First-principles data

Crystal & Symmetry & Case & Theory & Remark & Result \\
\hline
cubic Cu & Fm-3m & kink on the close-packed B-type step (triangular microfacet) on the (111) surface, from the unreconstructed (17 19 9) vicinal surface, kink spacing 11.4 Å, terrace width 7.3 Å & DFT (PBEsol) & the same calculation in r2SCAN+rVV10 missed its lab check; not converged with the slab's thickness or the k-mesh & formation energy per kink 146 meV; mean thermal kink spacing x0 (independent-kink estimate, 25 °C) 38 nm; mean thermal kink spacing x0 (independent-kink estimate, 200 °C) 4.8 nm; mean thermal kink spacing x0 (independent-kink estimate, 400 °C) 1.8 nm \\
amorphous In-Ga-Zn-O (In:Ga:Zn = 1:3:2) & - & O atom (bonded to 1 In, 2 Ga and 1 Zn; 2.95 Å from the defect) at an O vacancy holding two H (charge +2; as one H on metal and a hydroxyl; the missing O was bonded to 2 In and 1 Ga; nearest metals Ga at 1.9 Å, In at 2.1 Å, In at 2.2 Å, Ga at 3.2 Å and Ga at 3.2 Å) & LAK on r2SCAN geometries & such values missed their lab check; a learned potential made the glass & ¹⁷O quadrupolar coupling constant C_Q -1.42 MHz \\
the reaction CH4* → CH3* + H* on Rh(111) precovered with 4.0 CHC per nm² & - & 1.01 nm² cell & RPBE//rev-vdW-DF2 & the surface itself rearranges; the layer rearranges into a lower form than its reference & barrier height from the adsorbed reactant to the transition state 1.18 eV; reverse barrier height, Eb,rev, from products at infinite separation on the surface 0.60 eV; transition-state energy referenced to the vapor-phase reactant 1.25 eV; ΔETS relative to the clean surface (gas-phase reference for both) 0.22 eV \\
a-SiO2-coated a-InGaZnO4 (model structure 2) & - & Zn atom (bonded to 5 O at 2.03 to 2.21 Å; 6.7 Å into the amorphous InGaZnO4 from the interface) in a stack & PBEsol ΔSCF on HSE06 geometries & atoms' shifts narrowly missed their lab check; one small model of the interface & Zn 2p binding energy shift relative to the average inside the amorphous InGaZnO4 0.05 eV; Zn 2p BE shift due to initial-state effects, relative to the average BE inside the a-InGaZnO4 layer -0.02 eV; total minus initial-state Zn 2p core-level shift (both relative to the mean line inside the amorphous InGaZnO4) 0.07 eV \\
bare CoSi2(111), ending in a Si-Co-Si trilayer & - & C atom (in CO; bonded to O, and to Co of the surface) of reacted Co(CO)3(NO) (split into C2CoNO3 (on Co and Si) and CO (on Co)), coverage 0.91 per nm² & r2SCAN on r2SCAN+rVV10 geometries & other products may be lower & atoms-in-molecules (AIM) charge on C in the ground state 0.84 e; Bader atomic charge q(C) in the core-hole final state, hole charge counted 0.14 e; core-hole-induced increase in the adsorbate's Bader electron count (overestimates CT) 1.10 \\
Mo (110), bare & - & reaction Mo(cht)(CO)3 → Mo(cht)(CO)3* (between the inhibitors; Mo(cht)(CO)3 = tricarbonyl(cycloheptatriene)molybdenum) at a full inhibitor layer of (dimethylamino)trimethylsilane (bound by SiMe3(NMe2) → SiC5H14N* + ½ H2; 2.0 per nm²), cell footprint 1.54 nm² & rev-vdW-DF2//r2SCAN+rVV10 & not checked against measurements; the inhibitors move aside, over an unknown barrier; the top may be a constrained point on the way into the layer & ΔETS (vs. separated reactants) 0.11 eV; barrier height measured from the adsorbed state 0.61 eV \\
gaseous CF3OO⁻ & - & singlet, anion of: trifluoromethylperoxyl radical & ωB97X-D3(BJ) & - & energy of zero-point vibrations 0.524 eV; min. harmonic vib. freq. 143 1/cm; highest normal-mode frequency (harmonic) 1369 1/cm \\
amorphous In-Ga-Zn-O (In:Ga:Zn = 1:3:6) & - & Zn atom (bonded to 4 O; 3.11 Å from the defect) at interstitial H (charge +1; as a hydroxyl; nearest metals Zn at 2.5 Å, Zn at 2.5 Å, Zn at 2.5 Å, In at 2.6 Å and Zn at 3.1 Å) & LAK on r2SCAN geometries & such values missed their lab check; a learned potential made the glass & ⁶⁷Zn NMR quadrupolar coupling parameter C_Q 23.1 MHz \\
free-standing (110) film of 3 cation layers cut from zinc blende (F-43m) ZnO & - & 4.5 x 4.5 x 4.5 Å reference cell for hkl, uncovered surfaces & HSE06 on r2SCAN+rVV10 geometries & not checked against measurements; the k-mesh can miss a band edge & energy from the valence band maximum to the vacuum level (average of both surfaces) 6.72 eV; average electron affinity (EA) of the top and bottom surfaces 3.69 eV; calculated bandgap (counting any surface states) 3.03 eV \\
the aqueous equilibrium [Ce(C3H3O4)(H2O)7]²⁺ + H2O ⇌ [Ce(C3H2O4)(H2O)8]⁺ + H⁺ & - & ligand, in any protonation state: malonate & PBE0-D3(BJ)/SMD//B3LYP-D4 with 12 explicit outer waters & the same calculation in ωB97M-V/SMD missed its lab check; the method's mean absolute error on like measurements is 2.2 log units & −log Ka at 25 °C 2.7 \\
TiN(100) (clean surface) & - & bis(ethylbenzene)molybdenum adsorbed on a full inhibitor layer of 3-hexyne (bound by hexyne → C6H9* + ½ H2; 2.8 per nm²), cell footprint 1.78 nm² & r2SCAN+rVV10 & its electronic state is in doubt & nearest-neighbor distance from the molecule's H to inhibitor C 2.62 Å; Mo height of the precursor above the pristine layer's top heavy atom 2.4 Å; Bader charge of the adsorbate 0.09 e \\
m-ZrO2(-111) hydroxylated with 4.5 bridging OH nm⁻² & - & reaction [C2H3O2]* + MoCl5 → Cl* + [C2H3O2]MoCl4* at a full inhibitor layer of acetic acid (bound by AcOH + OH* → C2H3O2* + H2O; 4.5 per nm²), less one molecule per cell,, cell footprint 1.33 nm² & rev-vdW-DF2//r2SCAN+rVV10 & not checked against measurements; in the adsorbed product the ligand only bridges to the surface & ΔEr for forming the adsorbed products from the non-interacting reactants -0.93 eV \\
HfCl4 adsorbed on hydroxylated MgO(111), with 13.1 bridging OH per nm² & - & molecular adsorption, coverage 1.09 nm⁻² & r2SCAN+rVV10 & - & adsorbate net charge from Bader analysis -0.15 e; adsorption-induced vacuum level shift 3.97 eV \\
SiBCN (amorphous, 8 at% H, model formula Si28B24N54C8H10) & - & reaction B-N + H2O → B-OH + H-N of one molecule with one B-N bond, at the bond with the most stable TS found & r2SCAN on r2SCAN+rVV10 geometries & barely checked against measurements; the glass is a bond-switching model; this glass's gap and easiest reactions may be those of defects; probably about 0.2 eV too low, to judge by coupled cluster on molecules; the attacked bond doesn't fully break; includes the molecule's move from another atom, where it may react more easily & barrier to reaction from the molecule's energetically most favourable state beside the bond 0.81 eV \\
AlH3(N(CH3)3) adsorbed on Al-terminated θ-CuAl2(001) precovered with 1.1 acac per nm² & - & 1.83 nm² cell, acac: acetylacetonate & RPBE//rev-vdW-DF2 & the same calculation in rev-vdW-DF2 missed its lab check on clean surfaces & adsorption energy ΔE_ads (exothermic negative) -0.78 eV \\
TiCl4 adsorbed on bare NiAl(110) & - & coverage 1.08 per nm², intact & r2SCAN+rVV10 & - & adsorbate net charge from Bader analysis -1.20 e; Δφ upon adsorption 0.04 eV \\
monoclinic InAl7N8 & Cm & Co interstitial, ordered alloy & DD-RSH-CAM & - & Co–N nearest-neighbour bond length for charge +2 1.99 Å; Co–N nearest-neighbour bond length for charge +1 2.11 Å \\
a-HfO2 with an OH site density of 6.7 sites/nm² & - & reaction [C2H5O]* + HfCl4 → Cl* + [C2H5O]HfCl3 at a full inhibitor layer of ethanol (bound by EtOH + OH* → C2H5O* + H2O; 5.9 per nm²), less one molecule per cell,, in-plane cell area 1.19 nm², pressure of the gas 10 Pa & transition-state theory on r2SCAN+rVV10 & not checked against measurements; from a constrained structure, not a true saddle; in the adsorbed product the ligand only bridges to the surface; one patch of a glass that a learned potential made; the top may be a constrained point on the way into the layer; with estimated vibrations & log10 of the reverse rate constant in s⁻¹ at 250 °C 0.7 \\
NaCl-type ZrAs & - & cell and coordinates from the r²SCAN meta-GGA & LAK + Boltzmann transport with a constant mean free path & not checked against measurements; the lattice has imaginary phonons at 295 K in one or more functionals & orbital magnetoresistance with the field perpendicular to the current (three-axis average, field × mean free path = 100 T nm) 0.41 %; orbital magnetoresistance with the field perpendicular to the current (three-axis average, field × mean free path = 1000 T nm) 12 %; longitudinal orbital magnetoresistance Δρ/ρ at Bℓ = 100 T nm, averaged over three axes 0.13 %; longitudinal orbital magnetoresistance Δρ/ρ at Bℓ = 1000 T nm, averaged over three axes 2.8 % \\
nitrided SiO2 on the (11-20) face of 4H-SiC & - & Si atom (bonded to 1 H at 1.48 Å, 1 N at 1.77 Å and 2 C at 1.89 to 1.90 Å; 0.7 Å into the 4H-SiC from the interface) in a stack & PBEsol ΔSCF on HSE06 geometries & atoms' shifts narrowly missed their lab check; one small model of the interface; the frozen core made Si's shifts 12% too large in test molecules & Si 2p CLS vs. mean BE inside 4H-SiC 0.38 eV; initial-state contribution to the Si 2p core-level shift relative to the mean line inside the 4H-SiC 0.04 eV; final-state contribution to the Si 2p core-level shift relative to the mean line inside the 4H-SiC 0.34 eV \\
a free-standing (0001) film of 6 cation layers cut from α (corundum, R-3c) Ga2O3 & - & indexed on a 5.0 × 5.0 × 13.4 Å cell, with 2 H2O taken up on each face per 22 Å² cell & one-shot HSE06 on r2SCAN+rVV10 orbitals and geometries & the same calculation in r2SCAN+rVV10 missed its lab check & surface energy σ (mean of both faces, relative to the crystal and free H2O at 0 K) -0.38 J m⁻²; average adsorption energy E_ads per H2O molecule, referenced to the clean slab (negative if favourable) -0.974 eV \\
gas-phase dissociative electron attachment e⁻ + InMe(O2CH) → InMe⁻ + O2CH & - & - & CCSD(T)//ωB97X-D3(BJ) & not checked against measurements & reaction threshold energy from thermochemistry at 0 K 2.93 eV \\
amorphous Ga-Zn mixed oxide with a molar Ga-to-Zn ratio of 1:2 & - & 48 Zn atoms, pristine structure from quench run 2 & LAK on r2SCAN geometries & such values missed their lab check; a learned potential made the glass & avg. ⁶⁷Zn QCC magnitude (C_Q, all sites) 22.3 MHz; ⟨abs(C_Q)⟩ of ⁶⁷Zn over the 43 sites with 4 Zn–O bonds each 22.3 MHz; ⟨abs(C_Q)⟩ of ⁶⁷Zn over the 5 sites with 5 Zn–O bonds each 22.1 MHz \\
gas-phase reaction Nb(SiMe3)Cl4 → NbCl4 + SiMe3 & - & - & a collision-limit estimate on r2SCAN-D4//PBE0-D3(BJ) & not checked against measurements & log10 k∞ (s⁻¹), upper bound, 200 °C 2.6; log10 k∞ (s⁻¹), upper bound, 300 °C 5.4; log10 k∞ (s⁻¹), upper bound, 400 °C 7.4 \\